{"formula": "Cu2InAlO4", "sg": "P-3m1", "xc": "DFT-HSE06", "calculated bandgap [eV]": 1.93}
{"formula": "InHF2", "sg": "P4/mmm", "case": "+1.5% biaxial strain in the (001) plane", "xc": "HSE06@PBE", "calculated minimum direct band gap [eV]": 3.591}